First-principles data

PET-MAD-S 1.6 (machine-learned potential) run on SnTaC2 (space group P63mc) finished: elastic stiffness coefficient c44 = 52.19 GPa, ω_max(Γ) of the simulation cell = 687.9 cm^-1
MACE-MPA-0 (machine-learned potential) run on ordered Al2Sb0.5As0.5Bi (space group P-4m2), 1/1 superlattice finished: elastic stiffness coefficient c44 = 26.11 GPa, Poisson's ratio νH in the Hill approximation = 0.324, isotropic aggregate VP = 3.915 km s⁻¹, transverse wave speed cT in a polycrystalline solid = 1.996 km s⁻¹, elastic Debye temperature θD = 215.0 K
SevenNet-l3i5 (machine-learned potential) run on AlMoN2 (space group P3m1) finished: elastic stiffness coefficient c44 = 39.16 GPa, ω_max(Γ) of the simulation cell = 732.1 cm^-1
PET-OMat-S (machine-learned potential) run on ordered Ru2ZnSn0.5Ge0.5 (space group P4/mmm), 1/1 superlattice finished: elastic stiffness coefficient c44 = 76.75 GPa, Poisson's ratio νH in the Hill approximation = 0.321, isotropic aggregate VP = 5.157 km s⁻¹, transverse wave speed cT in a polycrystalline solid = 2.647 km s⁻¹, elastic Debye temperature θD = 361.1 K
PET-MAD-S 1.6 (machine-learned potential) run on Y2CF (space group R-3m) finished: elastic stiffness coefficient c44 = 53.18 GPa, ω_max(Γ) of the simulation cell = 438.0 cm^-1
MACE-MPA-0 (machine-learned potential) run on AlBNAs (space group P3m1) finished: elastic stiffness coefficient c44 = 58.86 GPa, ω_max(Γ) of the simulation cell = 645.8 cm^-1
MACE-MPA-0 (machine-learned potential) run on NiCoSi2Ge2 (space group R-3m), 4/4 superlattice finished: elastic stiffness coefficient c44 = 48.36 GPa, Poisson's ratio νH in the Hill approximation = 0.349, isotropic aggregate VP = 5.899 km s⁻¹, transverse wave speed cT in a polycrystalline solid = 2.842 km s⁻¹, elastic Debye temperature θD = 391.8 K
MACE-MPA-0+D3(BJ) (machine-learned potential) run on MoSeTe (space group P-6m2) finished: elastic stiffness coefficient c44 = 12.08 GPa, ω_max(Γ) of the simulation cell = 315.5 cm^-1, Poisson's ratio νH in the Hill approximation = 0.269